Relaxed structures from a DFT study of P on C's site next to Ti on Si's site in SiC (P63mc)

They can include metastable forms and reference structures, such as a clean host or a free molecule. Learned potentials proposed many of the starting structures, and made any amorphous part.

A periodic cell (C199PSi199Ti, charge +1), relaxed in HSE06:
400
Lattice="15.3638 0 0 -7.6819 13.3055 0 0 0 20.1123" pbc="T T T"
Si 6.145 0.001 0
Si 9.218 0.001 0
Si -1.536 2.662 -0.002
Si 1.535 2.662 -0.002
Si 4.61 2.661 0
Si 7.682 2.661 0
Si 10.754 2.661 0
Si -3.072 5.323 0
Si 0 5.323 -0.001
Si 3.072 5.323 0
Si 6.146 5.322 0
Si 9.217 5.322 0
Si -4.609 7.984 -0.002
Si -1.536 7.983 -0.001
Si 1.536 7.983 -0.001
Si 4.608 7.984 -0.002
Si -3.073 10.644 -0.002
Si 0 10.644 0
Si 3.073 10.644 -0.002
C 0 0 1.883
C 3.071 -0.001 1.881
C 6.146 0.003 1.889
C 9.218 0.003 1.889
C 12.292 -0.001 1.881
C -1.536 2.662 1.883
C 1.536 2.662 1.883
C 4.611 2.66 1.889
C 7.682 2.661 1.889
C 10.753 2.66 1.889
C -3.072 5.323 1.885
C 0 5.323 1.885
C 3.072 5.323 1.885
C 6.147 5.321 1.889
C 9.216 5.321 1.889
C -4.609 7.984 1.883
C -1.536 7.984 1.885
C 1.536 7.984 1.885
C 4.608 7.984 1.883
C 7.682 7.985 1.881
C -6.146 10.645 1.883
C -3.073 10.644 1.883
C 0 10.644 1.885
C 3.073 10.644 1.883
C 6.146 10.645 1.883
Si 0 1.773 2.51
Si 3.069 1.772 2.507
Si 6.149 1.776 2.518
Si 9.215 1.776 2.518
Si 12.294 1.772 2.507
Si -1.536 4.436 2.512
Si 1.536 4.436 2.512
Si 4.607 4.437 2.51
Si 7.682 4.432 2.518
Si 10.757 4.437 2.51
Si -3.072 7.097 2.512
Si 0 7.097 2.513
Si 3.072 7.097 2.512
Si 6.146 7.1 2.507
Si 9.218 7.1 2.507
Si -4.61 9.758 2.51
Si -1.537 9.757 2.512
Si 1.537 9.757 2.512
Si 4.61 9.758 2.51
Si 7.682 9.759 2.51
Si -6.147 12.418 2.51
Si -3.076 12.417 2.507
Si 0 12.416 2.51
Si 3.076 12.417 2.507
Si 6.147 12.418 2.51
C 0 1.773 4.401
C 3.067 1.771 4.396
C 6.149 1.777 4.425
C 9.214 1.777 4.425
C 12.296 1.771 4.396
C -1.536 4.435 4.404
C 1.536 4.435 4.404
C 4.607 4.437 4.402
C 7.682 4.431 4.425
C 10.756 4.437 4.402
C -3.073 7.097 4.404
C 0 7.097 4.405
C 3.073 7.097 4.404
C 6.146 7.103 4.396
C 9.218 7.103 4.396
C -4.611 9.759 4.401
C -1.537 9.758 4.404
C 1.537 9.758 4.404
C 4.611 9.759 4.401
C 7.682 9.76 4.402
C -6.147 12.418 4.402
C -3.079 12.416 4.396
C 0 12.417 4.402
C 3.079 12.416 4.396
C 6.147 12.418 4.402
Si 0 -0.001 5.023
Si -1.533 2.66 5.02
Si 1.533 2.66 5.02
Si 4.595 2.66 5.009
Si 10.769 2.66 5.009
Si -3.07 5.324 5.024
Si 0 5.323 5.024
Si 3.07 5.324 5.024
Si 6.14 5.336 5.009
Si 9.224 5.336 5.009
Si -4.608 7.987 5.02
Si -1.536 7.983 5.024
Si 1.536 7.983 5.024
Si 4.608 7.987 5.02
Si 7.682 7.989 5.02
Si -6.146 10.645 5.023
Si -3.076 10.642 5.02
Si 0 10.641 5.024
Si 3.075 10.642 5.02
Si 6.146 10.645 5.023
Si -4.613 13.303 5.02
Si -1.545 13.294 5.009
Si 1.545 13.294 5.009
Si 4.613 13.303 5.02
Si 7.682 2.661 5.055
C -1.529 2.658 6.906
C 1.529 2.658 6.906
C 4.579 2.653 6.89
C 10.785 2.653 6.89
C -3.071 5.324 6.912
C 0 5.322 6.911
C 3.07 5.324 6.912
C 6.138 5.353 6.89
C 9.226 5.353 6.89
C -4.608 7.991 6.906
C -1.537 7.984 6.911
C 1.536 7.984 6.911
C 4.608 7.991 6.906
C 7.682 7.988 6.909
C -6.147 10.646 6.91
C -3.079 10.64 6.906
C 0 10.642 6.912
C 3.079 10.64 6.906
C 6.147 10.646 6.91
C -7.682 13.304 6.91
C -4.613 13.304 6.909
C -1.559 13.284 6.89
C 1.559 13.284 6.89
C 4.613 13.304 6.909
C 7.682 2.661 7.035
Si 7.682 0.764 7.502
Si 1.532 0.886 7.539
Si 4.599 0.882 7.535
Si 10.764 0.882 7.535
Si 13.831 0.886 7.539
Si 0 3.549 7.538
Si 3.049 3.55 7.54
Si 6.039 3.61 7.502
Si 9.325 3.61 7.502
Si 12.315 3.55 7.54
Si -1.533 6.211 7.541
Si 1.533 6.211 7.541
Si 4.596 6.229 7.54
Si 7.682 6.221 7.535
Si 10.768 6.229 7.54
Si -3.073 8.871 7.538
Si 0 8.867 7.541
Si 3.073 8.871 7.538
Si 6.145 8.875 7.539
Si 9.219 8.875 7.539
Si -4.612 11.529 7.539
Si -1.547 11.51 7.54
Si 1.547 11.51 7.54
Si 4.612 11.529 7.539
Si 7.682 11.532 7.54
Ti 7.682 2.661 9.33
C 7.682 0.691 9.377
C 1.533 0.886 9.432
C 4.606 0.886 9.43
C 10.757 0.886 9.43
C 13.831 0.886 9.432
C 3.036 3.549 9.431
C 12.328 3.549 9.431
C 0 3.551 9.429
C 5.975 3.647 9.377
C 9.388 3.647 9.377
C -1.533 6.212 9.432
C 1.533 6.212 9.432
C 4.59 6.241 9.431
C 7.682 6.213 9.43
C 10.773 6.241 9.431
C -3.071 8.869 9.429
C 0 8.866 9.432
C 3.07 8.869 9.429
C 6.145 8.874 9.432
C 9.219 8.874 9.432
C -4.612 11.529 9.432
C -1.555 11.5 9.431
C 1.554 11.5 9.431
C 4.612 11.529 9.432
C 7.682 11.532 9.433
Si -1.519 2.66 10.055
Si 1.518 2.66 10.055
Si 4.559 2.662 10.053
Si 10.804 2.662 10.053
Si -3.065 5.327 10.053
Si 0 5.324 10.054
Si 3.065 5.327 10.053
Si 6.12 5.365 10.053
Si 9.243 5.365 10.053
Si -4.602 8 10.055
Si -1.536 7.983 10.054
Si 1.535 7.983 10.054
Si 4.601 8 10.055
Si 7.682 7.993 10.054
Si -3.083 10.63 10.055
Si 0 10.636 10.053
Si 3.083 10.63 10.055
Si 6.148 10.646 10.055
Si 9.216 10.646 10.055
Si -4.618 13.301 10.054
Si -1.561 13.263 10.053
Si 1.561 13.263 10.053
Si 4.617 13.301 10.054
Si 7.682 13.303 10.055
P 7.682 2.661 11.72
C 0 0 11.942
C -1.519 2.662 11.941
C 1.519 2.662 11.941
C 4.552 2.663 11.941
C 10.811 2.663 11.941
C -3.069 5.325 11.94
C 0 5.324 11.94
C 3.068 5.325 11.94
C 6.115 5.371 11.941
C 9.248 5.371 11.941
C -4.6 7.998 11.941
C -1.535 7.983 11.94
C 1.535 7.983 11.94
C 4.599 7.998 11.941
C 7.682 7.991 11.942
C -6.146 10.645 11.942
C -3.081 10.629 11.941
C 0 10.64 11.94
C 3.081 10.629 11.941
C 6.146 10.645 11.942
C -4.616 13.302 11.942
C -1.563 13.256 11.941
C 1.563 13.256 11.941
C 4.615 13.302 11.942
Si 5.976 1.677 12.614
Si 9.387 1.677 12.614
Si 0 1.772 12.575
Si 3.032 1.772 12.574
Si 12.332 1.772 12.574
Si -1.532 4.437 12.571
Si 1.531 4.437 12.571
Si 4.597 4.443 12.579
Si 10.767 4.443 12.579
Si 7.682 4.631 12.614
Si -3.069 7.1 12.571
Si 0 7.097 12.57
Si 3.069 7.1 12.571
Si 6.127 7.133 12.574
Si 9.236 7.133 12.574
Si -4.611 9.759 12.576
Si -1.538 9.753 12.571
Si 1.538 9.753 12.571
Si 4.611 9.759 12.576
Si 7.682 9.764 12.572
Si -6.151 12.416 12.572
Si -3.095 12.385 12.574
Si 0 12.405 12.579
Si 3.095 12.385 12.574
Si 6.151 12.416 12.572
C 0 1.773 14.466
C 3.065 1.773 14.465
C 6.126 1.763 14.477
C 9.238 1.763 14.477
C 12.298 1.773 14.465
C -1.536 4.435 14.463
C 1.536 4.435 14.463
C 4.609 4.435 14.468
C 10.755 4.435 14.468
C 7.682 4.458 14.477
C -3.073 7.097 14.463
C 0 7.097 14.462
C 3.073 7.097 14.463
C 6.143 7.104 14.465
C 9.221 7.104 14.465
C -4.61 9.758 14.466
C -1.537 9.757 14.463
C 1.537 9.757 14.463
C 4.61 9.758 14.466
C 7.682 9.76 14.463
C -6.147 12.418 14.463
C -3.078 12.413 14.465
C 0 12.419 14.468
C 3.078 12.413 14.465
C 6.147 12.418 14.463
Si 0 0 15.087
Si -1.532 2.663 15.089
Si 1.532 2.663 15.089
Si 4.594 2.664 15.098
Si 7.682 2.661 15.063
Si 10.77 2.664 15.098
Si -3.069 5.325 15.087
Si 0 5.324 15.085
Si 3.069 5.325 15.087
Si 6.136 5.334 15.098
Si 9.228 5.334 15.098
Si -4.606 7.987 15.089
Si -1.535 7.983 15.085
Si 1.535 7.983 15.085
Si 4.606 7.987 15.089
Si 7.682 7.989 15.088
Si -6.146 10.645 15.087
Si -3.074 10.64 15.089
Si 0 10.64 15.087
Si 3.074 10.64 15.089
Si 6.146 10.645 15.087
Si -4.614 13.303 15.088
Si -1.542 13.292 15.098
Si 1.542 13.292 15.098
Si 4.614 13.303 15.088
C 0 0 16.971
C 3.072 0 16.972
C 12.292 0 16.972
C -1.536 2.662 16.973
C 1.536 2.662 16.973
C 4.606 2.662 16.976
C 7.682 2.661 16.954
C 10.758 2.662 16.976
C -3.072 5.323 16.972
C 0 5.323 16.97
C 3.072 5.323 16.972
C 6.143 5.325 16.976
C 9.22 5.325 16.976
C -4.608 7.984 16.973
C -1.536 7.983 16.97
C 1.536 7.983 16.97
C 4.608 7.984 16.973
C 7.682 7.984 16.972
C -6.146 10.645 16.971
C -3.072 10.644 16.973
C 0 10.644 16.972
C 3.072 10.644 16.973
C 6.146 10.645 16.971
C -1.538 13.303 16.976
C 1.537 13.303 16.976
Si 1.535 0.888 17.6
Si 4.607 0.886 17.603
Si 7.682 0.888 17.598
Si 10.757 0.886 17.603
Si 13.828 0.888 17.6
Si 0 3.55 17.601
Si 6.146 3.548 17.598
Si 9.218 3.548 17.598
Si 3.07 3.55 17.604
Si 12.294 3.55 17.604
Si -1.535 6.21 17.6
Si 1.535 6.21 17.6
Si 4.606 6.211 17.604
Si 7.682 6.212 17.603
Si 10.757 6.211 17.604
Si -3.072 8.87 17.601
Si 0 8.869 17.6
Si 3.071 8.87 17.601
Si 6.145 8.871 17.6
Si 9.219 8.871 17.6
Si -4.61 11.531 17.6
Si -1.536 11.529 17.604
Si 1.536 11.529 17.604
Si 4.609 11.531 17.6
Si 7.682 11.532 17.6
C 1.536 0.888 19.49
C 4.609 0.887 19.492
C 7.682 0.889 19.49
C 10.755 0.887 19.492
C 13.828 0.888 19.49
C 0 3.549 19.49
C 3.073 3.549 19.494
C 6.147 3.548 19.49
C 9.217 3.548 19.49
C 12.291 3.549 19.494
C -1.536 6.21 19.491
C 1.536 6.21 19.491
C 4.609 6.209 19.494
C 7.682 6.21 19.492
C 10.755 6.209 19.494
C -3.072 8.87 19.49
C 0 8.87 19.491
C 3.072 8.87 19.49
C 6.145 8.871 19.49
C 9.219 8.871 19.49
C -4.609 11.531 19.49
C -1.536 11.532 19.494
C 1.536 11.532 19.494
C 4.609 11.531 19.49
C 7.682 11.532 19.49
Si 0 0 20.11
Si 3.071 -0.001 20.109
Si 12.293 -0.001 20.109
Si 7.682 7.985 20.109
Si -6.146 10.645 20.11
Si 6.146 10.645 20.11

A periodic cell (C199PSi199Ti, net moment 1 μB), relaxed in HSE06:
400
Lattice="15.3638 0 0 -7.6819 13.3055 0 0 0 20.1123" pbc="T T T"
Si 0 0 -0.002
Si 6.145 0.002 0.001
Si 9.218 0.002 0.001
Si -1.536 2.662 -0.001
Si 1.535 2.662 -0.001
Si 4.61 2.661 0.001
Si 7.682 2.662 0.001
Si 10.754 2.661 0.001
Si -3.072 5.323 0.001
Si 0 5.323 0
Si 3.071 5.324 0.001
Si 6.146 5.322 0.001
Si 9.217 5.322 0.001
Si -4.608 7.984 -0.001
Si -1.536 7.984 0
Si 1.536 7.984 0
Si 4.608 7.985 -0.001
Si -6.146 10.645 -0.002
Si -3.073 10.644 -0.001
Si 0 10.644 0.001
Si 3.073 10.644 -0.001
Si 6.145 10.645 -0.002
C 0 0 1.882
C 3.071 -0.001 1.88
C 6.145 0.002 1.887
C 9.218 0.002 1.887
C 12.293 -0.001 1.879
C -1.535 2.662 1.882
C 1.535 2.662 1.882
C 4.61 2.661 1.887
C 7.682 2.662 1.886
C 10.753 2.66 1.887
C -3.072 5.323 1.885
C 0 5.323 1.885
C 3.071 5.323 1.885
C 6.147 5.322 1.887
C 9.216 5.322 1.887
C -4.608 7.984 1.883
C -1.536 7.984 1.885
C 1.536 7.984 1.885
C 4.608 7.984 1.882
C 7.682 7.986 1.88
C -6.146 10.645 1.883
C -3.073 10.644 1.883
C 0 10.644 1.885
C 3.073 10.643 1.882
C 6.146 10.645 1.882
Si 0 1.774 2.511
Si 3.07 1.772 2.508
Si 6.149 1.777 2.52
Si 9.215 1.776 2.52
Si 12.294 1.772 2.507
Si -1.536 4.435 2.514
Si 1.536 4.436 2.514
Si 4.607 4.437 2.511
Si 7.682 4.431 2.52
Si 10.756 4.436 2.512
Si -3.073 7.097 2.514
Si 0 7.097 2.514
Si 3.072 7.097 2.514
Si 6.146 7.1 2.508
Si 9.218 7.1 2.508
Si -4.61 9.758 2.512
Si -1.537 9.758 2.514
Si 1.537 9.758 2.514
Si 4.61 9.758 2.511
Si 7.682 9.758 2.511
Si -6.146 12.418 2.511
Si -3.076 12.418 2.508
Si 0 12.417 2.512
Si 3.076 12.417 2.507
Si 6.146 12.418 2.511
C 0 1.772 4.4
C 3.067 1.77 4.394
C 6.15 1.778 4.418
C 9.215 1.776 4.418
C 12.298 1.77 4.393
C -1.536 4.435 4.404
C 1.536 4.435 4.405
C 4.607 4.437 4.4
C 7.681 4.43 4.418
C 10.756 4.436 4.4
C -3.073 7.097 4.405
C 0 7.097 4.405
C 3.073 7.097 4.405
C 6.146 7.104 4.394
C 9.218 7.103 4.395
C -4.61 9.758 4.401
C -1.537 9.758 4.405
C 1.537 9.758 4.404
C 4.611 9.758 4.4
C 7.682 9.759 4.402
C -6.147 12.418 4.402
C -3.079 12.416 4.395
C 0 12.417 4.4
C 3.08 12.415 4.393
C 6.148 12.417 4.402
Si 0 -0.001 5.024
Si -1.534 2.659 5.022
Si 1.534 2.66 5.022
Si 4.597 2.659 5.01
Si 10.767 2.657 5.012
Si -3.073 5.323 5.027
Si -0.001 5.322 5.027
Si 3.071 5.323 5.027
Si 6.142 5.334 5.011
Si 9.221 5.333 5.014
Si -4.609 7.986 5.023
Si -1.537 7.984 5.027
Si 1.536 7.984 5.027
Si 4.609 7.987 5.022
Si 7.682 7.987 5.023
Si -6.146 10.645 5.025
Si -3.075 10.644 5.023
Si 0 10.645 5.027
Si 3.076 10.644 5.022
Si 6.147 10.645 5.024
Si -4.612 13.304 5.023
Si -1.544 13.299 5.014
Si 1.546 13.297 5.012
Si 4.613 13.304 5.022
Si 7.684 2.66 5.069
C 3.07 -0.001 6.909
C -1.529 2.658 6.906
C 1.53 2.659 6.906
C 4.58 2.654 6.884
C 10.785 2.651 6.881
C -3.072 5.323 6.913
C -0.001 5.322 6.912
C 3.07 5.324 6.914
C 6.137 5.351 6.885
C 9.223 5.351 6.886
C -4.608 7.99 6.907
C -1.537 7.984 6.912
C 1.536 7.984 6.912
C 4.608 7.991 6.907
C 7.681 7.986 6.909
C -6.146 10.645 6.91
C -3.078 10.641 6.907
C 0 10.644 6.913
C 3.079 10.64 6.906
C 6.148 10.645 6.91
C -7.681 13.304 6.91
C -1.558 13.287 6.886
C 1.561 13.284 6.882
C 4.614 13.303 6.908
C 7.69 2.656 7.005
Si 7.684 0.781 7.518
Si 1.535 0.886 7.539
Si 4.607 0.886 7.535
Si 10.759 0.885 7.532
Si 13.83 0.886 7.539
Si -0.001 3.547 7.539
Si 3.055 3.548 7.542
Si 12.306 3.546 7.542
Si 6.056 3.6 7.503
Si 9.312 3.6 7.517
Si -1.536 6.21 7.542
Si 1.534 6.211 7.542
Si 4.6 6.225 7.542
Si 7.682 6.212 7.535
Si 10.761 6.222 7.543
Si -3.074 8.871 7.539
Si 0 8.87 7.542
Si 3.074 8.872 7.539
Si 6.146 8.873 7.539
Si 9.219 8.872 7.539
Si -4.61 11.531 7.539
Si -1.544 11.52 7.543
Si 1.546 11.52 7.542
Si 4.612 11.53 7.539
Si 7.683 11.531 7.54
C 7.692 0.647 9.347
C 9.433 3.66 9.347
C 1.534 0.885 9.433
C 4.611 0.887 9.429
C 10.759 0.885 9.429
C 13.833 0.885 9.433
Ti 7.634 2.693 9.395
C 3.026 3.547 9.433
C 12.337 3.546 9.433
C 0 3.55 9.429
C 5.922 3.677 9.359
C -1.533 6.212 9.433
C 1.532 6.212 9.433
C 7.683 6.208 9.429
C 10.775 6.247 9.433
C 4.587 6.251 9.433
C -3.071 8.87 9.43
C 0 8.866 9.433
C 3.071 8.87 9.43
C 6.146 8.873 9.433
C 9.219 8.874 9.433
C -4.612 11.529 9.433
C -1.559 11.495 9.433
C 1.561 11.493 9.433
C 4.614 11.528 9.433
C 7.683 11.531 9.433
Si 4.559 2.666 10.05
Si 10.796 2.671 10.045
Si -3.068 5.324 10.049
Si 9.25 5.342 10.043
Si 6.116 5.363 10.05
Si 0.001 10.64 10.049
Si -1.537 13.269 10.043
Si 1.548 13.266 10.044
Si -1.518 2.66 10.054
Si 1.516 2.66 10.054
Si -0.001 5.323 10.052
Si 3.066 5.326 10.05
Si -4.601 7.998 10.054
Si -1.536 7.984 10.052
Si 1.536 7.984 10.052
Si 4.6 8.002 10.054
Si 7.683 7.985 10.052
Si -6.147 10.645 10.054
Si -3.081 10.63 10.054
Si 3.083 10.63 10.054
Si 6.149 10.645 10.054
Si -7.681 13.303 10.054
Si -4.61 13.304 10.052
Si 4.613 13.304 10.051
P 7.673 2.667 11.749
C 0 -0.001 11.943
C -1.518 2.661 11.942
C 1.517 2.662 11.943
C 4.55 2.663 11.945
C 10.812 2.662 11.943
C -3.069 5.324 11.94
C -0.001 5.324 11.94
C 3.068 5.325 11.941
C 6.114 5.373 11.945
C 9.248 5.37 11.941
C -4.6 7.999 11.942
C -1.535 7.983 11.94
C 1.535 7.983 11.94
C 4.599 8 11.943
C 7.682 7.991 11.943
C -6.146 10.645 11.942
C -3.082 10.629 11.942
C 0 10.641 11.94
C 3.082 10.629 11.942
C 6.147 10.645 11.943
C -4.615 13.302 11.943
C -1.562 13.256 11.941
C 1.565 13.256 11.943
C 4.616 13.302 11.943
Si 5.977 1.676 12.621
Si 9.384 1.679 12.613
Si -0.001 1.772 12.575
Si 3.033 1.773 12.574
Si 12.329 1.772 12.572
Si -1.533 4.436 12.569
Si 1.532 4.436 12.569
Si 4.599 4.441 12.578
Si 10.763 4.44 12.576
Si 7.683 4.631 12.621
Si -3.07 7.099 12.569
Si 0 7.097 12.568
Si 3.07 7.1 12.569
Si 6.127 7.132 12.573
Si 9.237 7.129 12.571
Si -4.611 9.759 12.574
Si -1.537 9.754 12.569
Si 1.538 9.755 12.569
Si 4.611 9.76 12.575
Si 7.682 9.763 12.57
Si -6.15 12.416 12.57
Si -3.092 12.387 12.571
Si 0.001 12.409 12.575
Si 3.093 12.387 12.572
Si 6.15 12.416 12.57
C -0.001 1.773 14.467
C 3.063 1.773 14.467
C 6.12 1.762 14.487
C 9.238 1.763 14.48
C 12.298 1.773 14.466
C -1.536 4.435 14.463
C 1.535 4.435 14.463
C 4.609 4.436 14.47
C 10.754 4.436 14.469
C 7.68 4.464 14.487
C -3.073 7.097 14.463
C 0 7.097 14.461
C 3.072 7.098 14.463
C 6.142 7.106 14.467
C 9.221 7.104 14.465
C -4.61 9.758 14.466
C -1.537 9.757 14.463
C 1.537 9.758 14.463
C 4.61 9.759 14.467
C 7.682 9.76 14.463
C -6.147 12.418 14.463
C -3.078 12.413 14.465
C -0.001 12.42 14.469
C 3.078 12.413 14.466
C 6.147 12.418 14.463
Si 0 -0.001 15.086
Si -1.533 2.662 15.088
Si 1.531 2.663 15.088
Si 4.592 2.664 15.1
Si 7.68 2.663 15.062
Si 10.768 2.664 15.097
Si -3.071 5.324 15.085
Si -0.001 5.324 15.084
Si 3.069 5.325 15.086
Si 6.135 5.336 15.1
Si 9.227 5.335 15.099
Si -4.607 7.987 15.088
Si -1.536 7.983 15.083
Si 1.535 7.984 15.084
Si 4.606 7.988 15.088
Si 7.682 7.989 15.087
Si -6.146 10.645 15.086
Si -3.074 10.641 15.087
Si 0 10.642 15.085
Si 3.074 10.642 15.088
Si 6.146 10.645 15.086
Si -4.614 13.303 15.087
Si -1.543 13.292 15.099
Si 1.541 13.293 15.097
Si 4.613 13.304 15.087
C 0 0 16.971
C 3.072 0 16.972
C 12.292 0 16.972
C -1.536 2.663 16.973
C 1.535 2.663 16.973
C 4.604 2.663 16.979
C 7.681 2.662 16.956
C 10.758 2.662 16.977
C -3.072 5.323 16.972
C -0.001 5.323 16.97
C 3.071 5.324 16.972
C 6.142 5.326 16.979
C 9.221 5.326 16.979
C -4.608 7.984 16.973
C -1.536 7.984 16.97
C 1.535 7.984 16.97
C 4.607 7.984 16.973
C 7.682 7.985 16.972
C -6.146 10.645 16.971
C -3.072 10.644 16.973
C 0 10.644 16.972
C 3.072 10.644 16.973
C 6.146 10.645 16.971
C -1.538 13.302 16.979
C 1.537 13.303 16.977
Si 1.535 0.888 17.6
Si 4.607 0.886 17.603
Si 7.681 0.888 17.598
Si 10.756 0.887 17.602
Si 13.828 0.888 17.599
Si 6.145 3.549 17.598
Si 9.217 3.549 17.598
Si -0.001 3.55 17.601
Si 3.069 3.551 17.605
Si 12.293 3.55 17.604
Si -1.536 6.21 17.599
Si 1.535 6.211 17.6
Si 4.605 6.212 17.605
Si 7.681 6.212 17.603
Si 10.757 6.211 17.604
Si -3.072 8.87 17.6
Si 0 8.87 17.599
Si 3.071 8.87 17.601
Si 6.145 8.871 17.6
Si 9.219 8.871 17.6
Si -4.61 11.531 17.6
Si -1.536 11.529 17.604
Si 1.536 11.529 17.604
Si 4.609 11.531 17.599
Si 7.682 11.532 17.599
C 1.536 0.888 19.49
C 4.608 0.887 19.492
C 7.682 0.889 19.49
C 10.755 0.887 19.492
C 13.828 0.888 19.489
C 0 3.55 19.49
C 3.072 3.549 19.494
C 6.146 3.548 19.49
C 9.217 3.548 19.49
C 12.291 3.549 19.493
C -1.536 6.21 19.491
C 1.535 6.21 19.491
C 4.608 6.21 19.494
C 7.682 6.21 19.492
C 10.755 6.21 19.494
C -3.072 8.87 19.49
C 0 8.87 19.491
C 3.071 8.87 19.49
C 6.145 8.871 19.49
C 9.219 8.871 19.49
C -4.609 11.531 19.49
C -1.536 11.532 19.494
C 1.536 11.532 19.493
C 4.609 11.531 19.489
C 7.682 11.532 19.49
Si 3.071 0 20.11
Si 12.292 0 20.109
Si 7.682 7.985 20.11
